We ran DFT (r2SCAN) on Ta diffusion in fcc Cu (bulk) (remark: this method missed its lab check) and found that its migration barrier of the pair of substitutional Ta and a vacancy on Cu sites is 0.77 eV.